formula & space group & system & method & volume [Å³ per atom] \\
\hline
Ca2IrZnC & P4/mmm & at 15 GPa & PET-OMat-S (machine-learned potential) & 17.1 \\
CeAsSb & P4/nmm & - & TM & 24.5 \\